Computed values

- Co3NiGa4Ge4 (I-42m, #121): DFT (LDA) (remark: not the ground state) density of states within about 0.4 eV of the Fermi level 0.587 states/eV per atom, spin polarisation near the Fermi level -2.02 %, largest spin moment on one atom 0.321 μB
- WTaMo4 (Cmmm, #65): DFT-HSE06 energy of formation -0.1 eV per atom
- Mg2ZnAs2 (P3m1, #156), -2.25% biaxial strain in the (0001) plane: DFT-PBEsol calculated smallest direct gap 0.816 eV
- ordered Ge0.5Si0.5C (P-4m2, #115), at 8 GPa: DFT-PBEsol volume 11 Å³ per atom
- HfWMo2S8 (C2, #5): DFT-HSE06 calculated smallest direct gap 0.367 eV
- AuHg2BSe4 (I-4): DFT-PBEsol energy of formation -0.1 eV per atom
- La3Sb2Te (P-3m1): DFT-PBEsol energy of formation -1.4 eV per atom
- ZrNi2Cd3 (P6/mmm, #191): r²SCAN+rVV10 density of states within about 0.2 eV of the Fermi level 0.717 states/eV per atom
- ordered Cs1.5Rb0.5Te (P-4m2, #115), at 0.5 GPa: LDA (VWN) calculated band gap 1.6 eV
- Pb4CdS5 (R-3m): DFT-PBEsol volume 24 Å³ per atom
- PtCd3 (P4/mmm, #123): DFT-PBEsol volume 19 Å³ per atom
- Fe2CuAl3 (P4/mmm), -1.5% uniaxial strain along [110]: DFT-r2SCAN (remark: without LO-TO splitting) top optical phonon 367 cm⁻¹
- Mg2Ta2Ti (I4/mmm, #139): DFT-PBEsol density of states within about 0.2 eV of the Fermi level 0.928 states/eV per atom, elastic constant C11 188.2 GPa, elastic constant C12 74.46 GPa, elastic constant C13 51.44 GPa, elastic constant C33 170.1 GPa, elastic constant C44 40.70 GPa
- ordered CaCuAs0.5Sb0.5 (P-6m2, #187), +2.4% biaxial strain in the (10-10) plane: MACE-MPA-0 (machine-learned potential) energy relative to the unstrained cell 7.730 meV/atom, mean in-plane stress, positive in tension 2.243 GPa
- Cs5AuBr4 (I4/mmm, #139): r²SCAN+D3(BJ)-ATM energy of formation -1.8 eV per atom
- PbC2O4 (C2/c, #15): rVV10 calculated band gap 2.7 eV